Calculated properties

CrCl [Cmcm, No. 63] by r2SCAN+U → theoretical density 3.30 g cm⁻³
Se₁₅Br₂Cl₂ [C2, No. 5] by r2SCAN+rVV10 → net magnetization 0.0 Bohr magnetons per atom